{"formula": "LiF (100) surface", "case": "ligand transfer F* + HCOOH → HCOO* + HF, which hands HCOO to a top Li atom (originally bonded to 5 F), in-plane supercell area: 1.18 nm2", "xc": "r²SCAN+rVV10", "remark": "not checked against measurements; the ligand ends on another atom", "energy change of reaction, separated reactants to products after desorption [eV]": 0.59}
{"formula": "β-Ga2O3", "sg": "C2/m", "case": "beryllium-for-gallium substitution neighboring an indium-for-gallium substitution, charge +1, spin 1, on the Ga site with 4 O at a mean 1.84 Å and the Ga site with 6 O at a mean 2.00 Å, about C1 symmetry, nucleus: O with 1 Be at 1.73 Å and 2 Ga at 1.93 to 2.11 Å, 2.59 Å from the atom with the most spin", "xc": "PBEsol on HSE06 geometries", "¹⁷O Fermi contact term [MHz]": -16.5, "axial component of the ¹⁷O hyperfine tensor, (A∥ − A_iso)/2 [MHz]": -42.3, "oxygen-17 quadrupole coupling constant (QCC) [MHz]": -5.33, "Voronoi atomic spin population ρ [electrons]": 0.552}
{"formula": "amorphous HfSiO4", "case": "reaction Si-O + CH3OH → Si-OCH3 + H-O of one molecule with one Si-O bond, at one 1.6 Å bond picked for a low transition state, with the attacked Si bonded to 4 O, and the leaving O to 1 Si and 1 Hf at an angle of 151° to the bond", "xc": "rev-vdW-DF2 on r²SCAN+rVV10 geometries", "remark": "not checked against measurements; a learned potential made the glass; other bonds change too; the search is unsure in glasses with a metal", "energy of the molecular precursor state relative to the gas-phase molecule plus the empty glass [eV]": -0.89}
{"formula": "c-Si", "case": "substitutional nitrogen dopant neighboring oxygen in an interstitial position, M_tot = 1 μ_B at q = 0, M_tot = 0 μ_B at q = -1", "xc": "r²SCAN + one-dimensional multiphonon theory with HSE06 coupling", "remark": "such values missed their lab check badly, and real capture can be far faster", "electron-capture cross section of the 0 charge state at 300 K, direct multiphonon process [cm²]": 6.1e-15}
{"formula": "initially bare Al(111), then modified (added F: 3.6 per nm²)", "case": "recoil ejection of AlF from the surface, kick along the outward normal to the group AlF as a whole with ligands that it shared with its neighbours, which has 8 Al-Al and 1 F-Al bonds to the surface and whose Al lies 3.72 Å below the highest atom, 0.83 nm² cell at 0 K", "xc": "r2SCAN", "mean length of its Al-Al bonds to the surface before the kick [Å]": 2.86, "r(F–Al) of the bond to the substrate prior to the kick [Å]": 1.78, "intragroup Al-F bond length before the kick [Å]": 1.89, "Q_Bader(group) before recoil [e]": -0.45, "Bader partial charge on the recoil aluminum atom before it is kicked [e]": 0.49, "average Bader charge on the bonded Al neighbours prior to recoil [e]": 0.26}
{"formula": "α-Al2O3", "sg": "R-3c", "case": "Ga on Al's site next to interstitial O, charge +1, spin 1/2, about C1 symmetry, nucleus: Al with 6 O at 1.80 to 2.03 Å, 2.77 Å from the atom with the most spin", "xc": "r²SCAN on HSE06 geometries", "quadrupole coupling constant C_Q(²⁷Al) [MHz]": 4.53, "Voronoi atomic spin population ρ [electrons]": 0.001}
{"formula": "single Mg adatom at a close-packed step of Au(100)", "xc": "r²SCAN+rVV10", "distance to the closest Au atom at the foot of the step [Å]": 2.66, "Bader atomic charge at the step foot [e]": 1.51, "size of the Hirshfeld local spin moment at the step foot [μB]": 0.00}
{"formula": "CH2C(CH)CH2 adsorbed on the Hf/N termination of HfN(100)", "xc": "rev-vdW-DF2", "remark": "this method missed its lab check", "E_form using CH4 gas and H2 gas as references [eV]": 3.56}
{"formula": "germanium monovacancy near the interface of SiO2 with the (001) face of germanium", "case": "3.4 Å into the Ge from interface 1, at a site bonded to 4 Ge", "xc": "HSE06", "remark": "one site in one model", "M_tot (spin) for charge state -2 [μB]": 0.00, "R_min(Ge-Ge) across the vacancy (charge -2) [Å]": 3.23}
{"formula": "CHCOH(a) → CCOH(a) + H(a) on the Ir(100) facet", "xc": "r²SCAN+rVV10//rev-vdW-DF2", "remark": "the same calculation in rev-vdW-DF2 missed its lab check", "energy barrier for the surface reaction from the adsorbed initial state [eV]": 1.11, "transition-state energy relative to the gas-phase reactant [eV]": -3.65}
{"formula": "2H-MoSe2:Tc (P63/mmc, [Tc] = 6.7×10²⁰ cm⁻³, 4.17% of Mo sites)", "case": "bulk, supercell with neutral dopants, fixed undoped r2SCAN+rVV10 lattice, Wyckoff site symmetry mm2, spin-orbit coupling omitted", "xc": "LAK on r²SCAN+rVV10 geometries", "remark": "not checked against measurements; another form is close in energy, and other methods may prefer it", "fraction of the conduction band edge state on technetium [%]": 7.4, "difference in conduction band edge energy between spin channels (minority minus majority) [eV]": -0.052}
{"formula": "pristine m-ZrO2(001)", "case": "ordered monolayer of the carboxylic acid C5H10O2 (R-COOH → RCOO* + H*, R = butyl, H* on a surface anion)", "xc": "BEEF-vdW on rev-vdW-DF2 geometries", "remark": "not checked against measurements; the surface may rebuild to a lower form; a small difference, which magnifies errors; at one density or more, includes a rearrangement of the surface", "differential reaction energy per molecule from 2.48 to 3.73 molecules/nm² (negative = favorable) [eV]": -1.0}
{"formula": "CH3CHC on Rh(100)", "xc": "rev-vdW-DF2", "remark": "this method missed its lab check", "E_form using CH4 gas and H2 gas as references [eV]": 1.84}
{"formula": "amorphous In-Zn oxide (In:Zn = 1:5)", "case": "In atom (bonded to 6 O; 2.68 Å from the defect) at an O vacancy holding two H (charge +2; as one H on metal and a hydroxyl; the missing O was bonded to 2 In and 2 Zn; nearest metals Zn at 1.8 Å, In at 2.4 Å, In at 2.4 Å, Zn at 2.8 Å and Zn at 3.6 Å)", "xc": "r2SCAN", "remark": "not checked against measurements; a learned potential made the glass; without the cell's charged background, about 0.2 eV higher per unit of positive charge; with the core hole its sign may differ", "initial-state In 1s core-level binding energy shift relative to the In average in the defect-free film [eV]": 0.27, "In 1s binding energy shift in the initial-state approximation, relative to the same atom without the defect [eV]": 0.51}
{"formula": "amorphous gallium-zinc oxide (1:1 Ga:Zn)", "case": "O atom (bonded to 1 Ga and 3 Zn; 3.96 Å from the defect) at an O vacancy (charge 0; the missing O was bonded to 2 Ga and 1 Zn; nearest metals Zn at 1.4 Å, Ga at 1.7 Å, Ga at 3.0 Å, Ga at 3.1 Å and Ga at 3.4 Å)", "xc": "LAK on r²SCAN geometries", "remark": "such values missed their lab check; a learned potential made the glass", "¹⁷O quadrupole coupling constant (C_Q) [MHz]": -2.45}
{"formula": "adsorbate-free W(110)", "case": "one impact of a neutral 50 eV Ar atom, perpendicular impact on a slab at 0 K, lateral offsets of 1.57 and 1.69 Å from two uppermost W atoms, depth positive below the highest host atom and negative above", "xc": "r²SCAN molecular dynamics", "remark": "one trajectory, not a mean", "potential energy gain after 28.2 fs [eV]": 25.73, "potential energy gain after 34.9 fs [eV]": 24.41, "potential energy gain after 39.4 fs [eV]": 33.40, "potential energy gain after 49.1 fs [eV]": 13.92, "potential energy gain after 67.7 fs [eV]": 19.17, "potential energy gain after 92.3 fs [eV]": 20.55}
{"formula": "interstitial H near the interface of orthorhombic HfO2(100) on amorphous Al2O3", "case": "3.5 Å into the amorphous Al2O3 from interface 1, bonded to 1 O at charge +1, bonded to 2 Al at charge -1", "xc": "HSE06", "remark": "one site in one model", "M_tot (spin) for charge state -1 [μB]": 0.00, "minimum bond length at the H atom (H–Al bond), charge state -1 [Å]": 1.699, "q_IAO(H), charge state -1 [e]": -0.27}
{"formula": "first transition state in the aqueous oxidation of the Ge-Ge bond of Ge(OH)3-GeH3 (a cluster model of germanium) by H2O2 with HF", "case": "3 further explicit waters, etchant at 1 mol/L, its parts already together, multistep oxidation; at this point: Ge-O forms, Ge-Ge breaks and 2 H transfers", "xc": "B3LYP-D4/C-PCM", "interatomic distance r(Ge-Ge) for the bond to the departing group [Å]": 2.937, "magnitude of the unstable-mode frequency [cm^-1]": 54}
{"formula": "ordered Sc0.125Al0.875N", "sg": "Cm", "case": "argon in an interstitial position, atomically ordered alloy, growth limit most favourable to defect formation, argon chemical potential of 0 eV measured from the element", "xc": "r²SCAN with HSE06 band edges", "remark": "a lower state may be missing; the guest may have taken a host atom's site; not converged with the cell's size; not checked against measurements", "formation energy in the +2 charge state with the Fermi level at the valence band maximum [eV]": 5.35}
{"formula": "amorphous indium gallium zinc oxide with an atomic ratio of In:Ga:Zn = 3:1:1", "case": "Ga atom (bonded to 5 O; to 4 O without the defect; 3.36 Å from the defect) at interstitial H (charge +1; as a hydroxyl; nearest metals Zn at 2.3 Å, In at 2.6 Å, In at 2.6 Å, In at 2.6 Å and In at 3.0 Å)", "xc": "HSE06 on r²SCAN geometries", "remark": "such values missed their lab check; a learned potential made the glass; the structure isn't a minimum in HSE06; includes a lasting rearrangement of the glass", "nuclear quadrupole coupling constant C_Q of ⁷¹Ga [MHz]": 20.1}
{"formula": "periclase (MgO)", "case": "aluminum-for-magnesium substitution neighboring a titanium-for-magnesium substitution, charge 0, spin 3/2, about C2v symmetry, nucleus: O with 6 Mg at 2.09 to 2.11 Å, 3.63 Å from the atom with the most spin, mean of 4 alike", "xc": "HSE06", "p-orbital spin population in the atom's PAW sphere [electrons]": 0.001}
{"formula": "silicon monovacancy near the interface of Si3N4 with the (111) face of silicon", "case": "Si side of interface 1, 0.7 Å in, 1×N + 3×Si bonding", "xc": "HSE06", "remark": "one site in one model; one charge is only metastable; a nearby site is lower; a lower state of another sort isn't counted; this method missed its lab check", "ε(-1/-2) − E_VBM, Si [eV]": 1.30, "thermodynamic transition level (-1/-2), energy below the conduction band minimum of Si [eV]": -0.18, "-1/-2 CTL referenced to the VBM of amorphous Si3N4 [eV]": 2.79, "CTL (-1/-2) depth below the a-Si3N4 CBM [eV]": 1.65}
{"formula": "Ti2N", "sg": "P42/mnm", "case": "Cd migration by the interstitial mechanism", "xc": "r2SCAN", "remark": "not checked against measurements", "activation energy for migration in the [001] direction [eV]": 0.32, "migration energy for three-dimensional diffusion [eV]": 2.31, "dissolution energy of Cd at the rate-limiting saddle point (reference: bulk cadmium) [eV]": 6.73}
{"formula": "Si→Cl substitution at the coincident-site-lattice interface of C54 TiSi2(001) and TiN(111) with N termination", "case": "replacing Si at a distance of 2.1 Å from the interface plane, one solute per 1.38 nm², 7:19 surface-cell ratio, relative rotation 4.2°, TiN under -3.1% and -3.6% strain, lattice constants a < b < c", "xc": "r2SCAN", "remark": "not checked against measurements; an idealized interface, with no sites tried inside the TiN; may depend strongly on the coverage; the solute relaxes over 1 Å off that site", "E_seg vs. substitutional solute in bulk TiSi2 (E_seg < 0: segregation favored) [eV]": -1.31}
{"formula": "amorphous indium gallium zinc oxide with an atomic ratio of In:Ga:Zn = 3:2:1", "case": "O atom (bonded to 2 In and 1 Ga; 2.82 Å from the defect) at interstitial H (charge -1; as H on metal; nearest metals Ga at 1.6 Å, Zn at 1.8 Å, Ga at 2.9 Å, Ga at 3.2 Å and In at 3.4 Å)", "xc": "r2SCAN", "remark": "not checked against measurements; a learned potential made the glass; usually not the lowest form at this charge; without the cell's charged background, about 0.2 eV higher per unit of positive charge; with the core hole its sign may differ", "initial-state O 1s core-level binding energy shift relative to the O average in the defect-free film [eV]": -0.39, "O 1s binding energy shift in the initial-state approximation, relative to the same atom without the defect [eV]": -0.13}
{"formula": "amorphous InGaZnO4 with a surface OH concentration of 6.9 per nm²", "case": "reaction O-H* + O-SiHCl2* → (O)2SiHCl* + HCl (later ligand exchange; following O-H* + SiHCl3 → O-SiHCl2* + HCl; the grafted Si is bonded to one O of the surface), 1.16 nm² simulation cell", "xc": "transition-state theory on rev-vdW-DF2//r²SCAN+rVV10", "remark": "r2SCAN+rVV10 missed its lab check on barriers; may be largely strain; one patch of a glass that a learned potential made", "log10(k/s⁻¹) at 100 °C": 3.1, "log10(k/s⁻¹) at 200 °C": 4.9, "log10(k/s⁻¹) at 300 °C": 6.1, "log10(k/s⁻¹) at 400 °C": 6.9}
{"formula": "the aqueous cleavage of the Zr-O bond of ZrF3-OSi(OH)3 (a cluster model of a silicate of Zr) by acid hydrolysis with H3O⁺", "case": "3 further explicit waters, etchant at 1 mol/L, hydrolysis", "xc": "r²SCAN-D4/SMD//B3LYP-D4", "remark": "this method missed its lab check; B3LYP-D4 and ωB97M-V disagree, so the saddle may be misplaced; the metal has fewer neighbors than in many solids, so may react far more easily than its film; the metal may hold too few waters; ωB97M-V's barriers on metals are below measured ones; forms with a further bridge, which can be much lower, were left out", "ΔG‡(25 °C, largest rise from reactants or any earlier minimum) [kJ mol⁻¹]": 13.4, "log10 of the Eyring rate constant per bond (s⁻¹) at 25 °C and 1 M etchant": 10.5}
{"formula": "galena (PbS)", "sg": "Fm-3m", "case": "chlorine in an interstitial position, dopant-favourable growth limit, μ_Cl − μ_Cl(elemental) = -1.52 eV", "xc": "r²SCAN+rVV10 with HSE06 band edges", "remark": "a lower state may be missing; the guest may have taken a host atom's site; not checked against measurements", "formation energy in the +1 charge state with the Fermi level at the valence band maximum [eV]": 1.76, "formation energy for E_F in the middle of the band gap [eV]": 2.17}
{"formula": "bare ruthenium (0001) substrate", "case": "gain peak (mostly the umbrella of CH3 bonded to N) in the infrared difference spectrum (after less before, reacting groups only, field normal to the surface, 20 cm-1 line width) of the step Ta(NMe2)5 → Ta(NMe2)4* + NMe2*, slab model with a cell area of 1.0 nm²", "xc": "r²SCAN+rVV10", "remark": "not checked against measurements; the product may have lower forms", "per-cell gain in infrared absorption intensity, given as that of one equally tall line [km/mol]": 4.2}
{"formula": "Si–Cl bond scission by OH⁻(aq) in the Si(SiH3)3–Cl cluster representing a halogen-etched Si surface", "case": "1 explicit waters beyond the reactants, c(etchant) = 1 mol/L, direct, no adduct", "xc": "DLPNO-CCSD(T)/CBS//B3LYP-D4 plus ωB97M-V/SMD solvation", "remark": "this method missed its lab check; with so few waters the separated reactants lie too high, so the etchant seems too reactive", "Gibbs free energy of association of the separated reactants into the reactant complex at 25 °C [kJ mol⁻¹]": 31.3, "free energy of the product complex with respect to the isolated reactants at 25 °C [kJ mol⁻¹]": -102.7}
{"formula": "zincblende GaP", "case": "iridium-for-gallium substitution, M_tot = 0 μ_B at q = 0, M_tot = 1 μ_B at q = -1, metastable state at q = -1", "xc": "HISS", "remark": "the spin is unsure; from an extrapolated curve; such barriers missed their lab check, and real ones can be far lower", "height of the crossing point above the initial-state minimum in the configuration coordinate diagram, electron capture at q = 0 [eV]": 1.31}
{"formula": "atomic H adsorbed on Si-terminated NbSi2(10-12) precovered with 5.2 Cl per nm²", "case": "1.53 nm² cell", "xc": "rev-vdW-DF2", "remark": "this method missed its lab check on clean surfaces", "formation energy E_f with respect to gaseous H2 [eV]": -0.16, "change in adsorbate binding energy from the clean surface (positive = weakened, negative = strengthened) [eV]": 0.29}